First-principles data

r²SCAN+rVV10 gives a surface Si atom (bonded to Si and 2 Ge, and to O of the adsorbate; 2.6 Å below the adsorbate-free surface's top heavy atom) beside reacted MoO2Cl2 (split into Cl2HMoO (with H from the slab, on Ge) and O (on Si)) on (2×1)-reconstructed Si0.5Ge0.5(100) with each dimer atom capped by a single H (adsorption density 0.82 nm⁻²) (remark: one random arrangement of the alloy; other products may be lower) a r(Si-Si) of 2.33 angstrom, a distance from Si to its nearest bonded Ge neighbour of 2.39 angstrom, a d_max(Si–Ge) of 2.40 angstrom and a length of the Si-O bond to the adsorbed species of 1.63 angstrom.

RPBE at r²SCAN's lattice predicts that a complex of a substitutional arsenic dopant and a silicon interstitial in Si (defect charge +1, near-Cs geometry, strictly C1) (remark: the structure may be metastable in r2SCAN; further local modes may be missing) has a shortest Si–Si bond length at the defect (64-site supercell, single k-point) of 2.317 angstrom.

r²SCAN+rVV10 gives a surface Si atom (bonded to Si and 3 Ti, and to C of the adsorbate; 0.1 Å above the adsorbate-free surface's top heavy atom) beside intact adsorbed CO on bare C54-TiSi2(001) (coverage 0.64 per nm²) (remark: the thin slab distorts; the surface is metastable, as it has a lower form) a r(Si-Si) of 2.59 angstrom, a distance from Si to its nearest bonded Ti neighbour of 2.63 angstrom, a d_max(Si–Ti) of 2.77 angstrom and a length of the Si-C bond to the adsorbed species of 1.91 angstrom.